{"formula": "AgCuIrTi", "sg": "F-43m, #216", "case": "in the unit cell of TiIrPdCu", "xc": "r2SCAN+SOC", "electronic DOS in a window of about ±0.2 eV centered on the Fermi energy [states/eV per atom]": 0.594, "mean magnitude of the group velocity on the Fermi surface [10⁵ m/s]": 4.125}
{"formula": "Mg2Hf4CN", "sg": "P-3m1", "case": "on the lattice of Mg2Ti4CN", "xc": "r²SCAN", "nearest-neighbor distance averaged over all atoms [Å]": 2.377, "average distance from the Hf site to its 3 nearest neighbors [Å]": 2.174}
{"formula": "Ca₂In₂S₅", "sg": "P-3m1, #164", "case": "+1.6% (0001) biaxial strain", "xc": "PET-MAD-S 1.6+D3(BJ) (machine-learned potential)", "remark": "without LO-TO splitting", "highest optical phonon frequency at Γ [1/cm]": 398}
{"formula": "CAl4Cl6O", "sg": "R3m", "xc": "RS-DDH", "calculated band gap [eV]": 4.4}
{"formula": "BiGaO₂S", "sg": "P4mm, #99", "xc": "BEEF-vdW", "formation energy [eV atom⁻¹]": -1.3}
{"formula": "Zr4P2Se3S", "sg": "Pm", "case": "-1.5% uniaxial strain along [100]", "xc": "rVV10", "strain energy [meV atom⁻¹]": 2.003, "stress along the uniaxial loading direction (positive for tension) [GPa]": -1.925}
{"formula": "Mg₂O₃Sr", "sg": "P-3m1, #164", "xc": "mBEEF", "formation energy [eV atom⁻¹]": -2.8}
{"formula": "Lu2In", "sg": "P63/mmc", "xc": "PBEsol+U", "electronic DOS in a window of about ±0.2 eV centered on the Fermi energy [states/eV per atom]": 1.139}
{"formula": "In₂LuSc", "sg": "P4/mmm, #123", "xc": "HSE", "electronic DOS in a window of about ±0.4 eV centered on the Fermi energy [states/eV per atom]": 0.617, "ω_max(Γ) of the simulation cell [1/cm]": 211.5, "formation energy referenced to the P4/mmm phases of ScIn and LuIn [meV atom⁻¹]": 11.51}
{"formula": "Al₂Ga₂N₃P", "sg": "P3m1, #156", "case": "+2.4% uniaxial strain parallel to [1-100]", "xc": "GGA-PBEsol", "cell length a [Å]": 3.343, "lattice constant c [Å]": 10.89, "theoretical density [g/cm3]": 4.262, "nearest-neighbor distance averaged over all atoms [Å]": 1.983, "shortest bond length from P to its first coordination sphere [Å]": 2.208, "largest P–ligand distance in the first coordination shell [Å]": 2.377}
{"formula": "AlB₃N₄", "sg": "P-4m2, #115", "xc": "r2SCAN+D3(BJ)", "formation energy [eV atom⁻¹]": -1.2}
{"formula": "C₂Ga₄SSe", "sg": "I-4, #82", "xc": "GGA-PBEsol", "directional harmonic mean hole mass ⟨1/mh*⟩⁻¹ [mₑ]": 0.285, "Hill-averaged shear modulus GH [GPa]": 63.15, "aggregate Young's modulus Y (VRH) [GPa]": 158.4, "elastic stiffness coefficient c11 [GPa]": 168.0, "elastic stiffness coefficient c12 [GPa]": 72.83}
{"formula": "GeIn₂MgN₄", "sg": "I-42m, #121", "xc": "r²SCAN", "me* [mₑ]": 0.14}
{"formula": "OZn", "sg": "P6₃mc, #186", "case": "+0.5% (11-20) biaxial strain", "xc": "r²SCAN", "calculated smallest direct gap [eV]": 1.124, "experimental value": "unstrained OZn (wurtzite, P63mc): band gap 3.37 eV (bulk)"}
{"formula": "1T-S₂V", "sg": "P-3m1, #164", "xc": "r2SCAN-L", "electronic DOS in a window of about ±0.2 eV centered on the Fermi energy [states/eV per atom]": 0.406, "mean magnitude of the group velocity on the Fermi surface [10⁵ m/s]": 1.935, "spin polarisation near the Fermi level [%]": 37.20, "maximum local spin moment [μB]": 1.001}
{"formula": "Ag4Al4S5O3", "sg": "P1", "xc": "r²SCAN", "formation energy [eV atom⁻¹]": -1.3}